First-principles data

r²SCAN+D3(BJ) predicts that Zr2TiS3H3I3 (Cm) has a CBM effective mass of 1.21 m₀. DFT (LDA) predicts that Mg2Ge2AsP3 (C2) (remark: doubtful) has a CBM effective mass of 0.36 m₀. vdW-DF-cx gives YScInN3 (Imm2) a CBM effective mass of 0.40 m₀. DFT-r2SCAN predicts that InGaAl3Sb5 (R3m) has a CBM effective mass of 0.07 m₀. DFT-PBEsol gives Lu3CuO6 (P-1) a CBM effective mass of 1.75 m₀. DFT-r2SCAN predicts that Ba2SrCaBi2Br2 (R3m) (remark: doubtful) has a CBM effective mass of 0.79 m₀. DFT-HSE06 gives MgLa2HfO6 (R-3) a CBM effective mass of 1.52 m₀. DFT-r2SCAN gives YNbS4 (I41/a) a CBM effective mass of 1.13 m₀. DFT-PBEsol predicts that Ca2PtSe (P4/mmm) (remark: doubtful: two programs disagree under PBEsol) has a CBM effective mass of 0.15 m₀. DFT-r2SCAN gives CuNb3O8 (C2/c) a CBM effective mass of 1.44 m₀. DFT-PBEsol gives B7NP6 (I-4m2) a CBM effective mass of 0.32 m₀. vdW-DF2 gives K2AuF (R-3m) a CBM effective mass of 0.47 m₀. DFT-HSE06 predicts that CdHg2Zn2S5 (R3m) has a CBM effective mass of 0.14 m₀. DFT-HSE06 predicts that HfSn2Se6 (C2/m) has a CBM effective mass of 0.57 m₀. DFT-r2SCAN predicts that BeGePAs (Cc) has a CBM effective mass of 0.33 m₀. r²SCAN+rVV10 predicts that LaLuTa2O8 (C2) (remark: doubtful) has a CBM effective mass of 1.55 m₀. DFT-PBEsol gives Li3AsO4 (I-42m) a CBM effective mass of 0.58 m₀. AM05 gives Ba2Sr2P2O (I4/mmm) a CBM effective mass of 0.21 m₀. DFT-PBEsol predicts that LaScCu2O4 (P-3m1) has a CBM effective mass of 0.96 m₀. DFT-PBEsol predicts that AgMg2GaSe4 (I-42m) has a CBM effective mass of 0.13 m₀. MS0 gives BTaO4 (F-43m) a CBM effective mass of 0.65 m₀. DFT (LDA) predicts that ZnIn2Se4 (P-42m) has a CBM effective mass of 0.09 m₀. HLE17 gives MgAt2 (P42/nmc) a CBM effective mass of 0.29 m₀. DFT-r2SCAN gives Rb2AgIrCl6 (P-3m1) a CBM effective mass of 1.27 m₀. DFT-r2SCAN gives YInSiGeO7 (P1) a CBM effective mass of 0.41 m₀. DFT-r2SCAN predicts that SnHfO3 (Pm-3m) has a CBM effective mass of 0.26 m₀. DFT-r2SCAN predicts that Cd3Zn2Se4Te (Cm) has a CBM effective mass of 0.10 m₀. DFT-r2SCAN predicts that Ca2SeH2 (P-3m1) has a CBM effective mass of 0.58 m₀. DFT (LDA) predicts that NaLiIn2Te4 (I-4) has a CBM effective mass of 0.19 m₀. DFT-r2SCAN gives Al4SnO8 (C2/m) a CBM effective mass of 0.43 m₀. rVV10 gives Mg2Cl3Br (Pmm2) a CBM effective mass of 0.36 m₀. DFT-r2SCAN predicts that Li2TlGaSe4 (I-4) has a CBM effective mass of 0.27 m₀.